Computed values

Task: estimate the r²SCAN+rVV10 result for CaMoN3 [C2/m].
Answer: DFT (r2SCAN+rVV10) work of adhesion to the copper (001) surface 1.48 J/m2, r2SCAN+rVV10 interfacial energy with Cu(001) 1.58 J/m2 and wetting ratio W_ad/2γ with Cu(001) (r²SCAN+rVV10) 0.36

Task: estimate the r²SCAN+rVV10 result for cubic Y6Al2N [Fm-3m].
Answer: DFT (r2SCAN+rVV10) work of adhesion to the copper (001) surface 3.02 J/m2

Q: What does r²SCAN+rVV10 give for monoclinic MnNi3Ge2 [P21/m] (partner: Cu(001))?
A: The DFT (r2SCAN+rVV10) work of adhesion to the copper (001) surface is 2.99 J/m2, the wetting ratio W_ad/2γ with Cu(001) (r²SCAN+rVV10) is 0.73 and the r2SCAN+rVV10 interfacial energy with Cu(001) is 0.53 J/m2.

Task: estimate the r²SCAN+rVV10 result for orthorhombic YTaN2 [Pnma].
Answer: DFT (r2SCAN+rVV10) work of adhesion to the copper (001) surface 1.96 J/m2, r2SCAN+rVV10 interfacial energy with Cu(001) 2.29 J/m2 and wetting ratio W_ad/2γ with Cu(001) (r²SCAN+rVV10) 0.48

Q: What does r²SCAN+rVV10 give for hexagonal Y4GaN3 [P63/mmc]?
A: The DFT (r2SCAN+rVV10) work of adhesion to the copper (001) surface is 3.32 J/m2 and the wetting ratio W_ad/2γ with Cu(001) (r²SCAN+rVV10) is 0.81.

Q: What does r²SCAN+rVV10 give for rhombohedral NiB4 [R-3m]?
A: The DFT (r2SCAN+rVV10) work of adhesion to the copper (001) surface is 3.65 J/m2, the r2SCAN+rVV10 interfacial energy with Cu(001) is 0.94 J/m2 and the wetting ratio W_ad/2γ with Cu(001) (r²SCAN+rVV10) is 0.89.